DFT results

Compound  Symmetry  Method  Remark  Theoretical bandgap energy [eV]
CaHo2Te2Se2  P2/m  hybrid DFT (HSE06)  4f levels left out  1.05